Calculations on CsAgSnF6 (space group P312) with r2SCAN shifted to the HSE06 gap yield a RI (long-wavelength limit) of 1.42, an electronic contribution to the dielectric constant of 2.02, an index of refraction at 589 nm of 1.43, an optical anisotropy Δn in the long-wavelength limit of 0.008, a birefringence at a wavelength of 589 nm of 0.008 and a constringence of 72.
Calculations on Ag3BiSe3 (space group R-3) with r2SCAN shifted to the HSE06 gap + SOC yield a RI (long-wavelength limit) of 4.01, an electronic contribution to the dielectric constant of 16.1, an index of refraction at 589 nm of 3.59, an optical anisotropy Δn in the long-wavelength limit of 0.170, a birefringence at a wavelength of 589 nm of 0.716 and a direct absorption edge (α = 1 μm⁻¹) of 1.22 eV.
Calculations on ordered AgIn0.5Al0.5O2 (space group P-3m1) with r2SCAN shifted to the HSE06 gap yield a RI (long-wavelength limit) of 2.18, an electronic contribution to the dielectric constant of 4.73, an index of refraction at 589 nm of 2.26, an optical anisotropy Δn in the long-wavelength limit of 0.063, a birefringence at a wavelength of 589 nm of 0.088 and a direct absorption edge (α = 1 μm⁻¹) of 3.87 eV.
With r2SCAN+rVV10 shifted to the HSE06 gap, we obtain for C13H9AlBCl6N (space group P-1) a RI (long-wavelength limit) of 1.84, an electronic contribution to the dielectric constant of 3.40, an index of refraction at 589 nm of 1.96, an optical anisotropy Δn in the long-wavelength limit of 0.453, a birefringence at a wavelength of 589 nm of 0.605 and a direct absorption edge (α = 1 μm⁻¹) of 2.56 eV.
With r2SCAN+U shifted to the HSE06 gap, we obtain for RbVCl2F (space group P4/mmm) a RI (long-wavelength limit) of 1.69, an electronic contribution to the dielectric constant of 2.85, an index of refraction at 589 nm of 1.71, an optical anisotropy Δn in the long-wavelength limit of 0.080, a birefringence at a wavelength of 589 nm of 0.087 and a constringence of 48.
With r2SCAN+rVV10 shifted to the HSE06 gap, we obtain for PbO2 (space group P21/m) a RI (long-wavelength limit) of 2.16, an electronic contribution to the dielectric constant of 4.68, an index of refraction at 589 nm of 2.33, an optical anisotropy Δn in the long-wavelength limit of 0.097, a birefringence at a wavelength of 589 nm of 0.123 and a direct absorption edge (α = 1 μm⁻¹) of 2.36 eV. As measured, PbO2 (P42/mnm) has a refractive index of 2.3 (at 589 nm). As measured, PbO2 (plattnerite, P42/mnm) has a size of the birefringence of 0.005 (at 589 nm). As measured, PbO2 (rutile type, P42/mnm) has an electronic permittivity of 6.76 (from n squared).
Calculations on CuUCl6 (space group C2/m) with r2SCAN+rVV10 shifted to the HSE06 gap yield a RI (long-wavelength limit) of 2.29, an electronic contribution to the dielectric constant of 5.25, an index of refraction at 589 nm of 2.96, an optical anisotropy Δn in the long-wavelength limit of 0.550, a birefringence at a wavelength of 589 nm of 2.228 and a direct absorption edge (α = 1 μm⁻¹) of 1.76 eV.
Calculations on AgNbO3 (space group Pm-3m) with r2SCAN shifted to the HSE06 gap yield a RI (long-wavelength limit) of 2.42, an electronic contribution to the dielectric constant of 5.84, an index of refraction at 589 nm of 2.56, a constringence of 12, a direct absorption edge (α = 1 μm⁻¹) of 3.02 eV and a computed onset energy in excess of the band gap Eg of 0.30 eV.